According to DFT-PBEsol, Ni-site Zr at the [1-10] symmetric tilt Σ3 (112) grain boundary in CsCl-type NiAl (Γ = 1/0.80 atoms/nm²) (remark: not checked against measurements) has a segregation energy from a substitutional site in bulk NiAl (negative if bound) (most stable site) of -0.93 eV.